compound & system & functional & remark & common logarithm of the fraction of sites occupied by the intact molecule at equilibrium at 250 °C, disregarding reactions \\
\hline
non-crystalline SiO$_2$ with 4.1 surface OH groups per square nanometer & tetrakis(ethylmethylamido)hafnium adsorbed on a full inhibitor layer of bis(dimethylamino)dimethylsilane (bound by SiMe2(NMe2)2 + H* → SiC4H12N* + C2H7N; 2.1 per nm²), less one molecule per cell,, 1.45 nm² slab cell, gas phase at 10 Pa & transition-state theory on rev-vdW-DF2//r²SCAN+rVV10 & not checked against measurements; one patch of a glass that a learned potential made; the reference layer relaxed to a lower form; the slab has a lower form; with estimated vibrations & -9.3 \\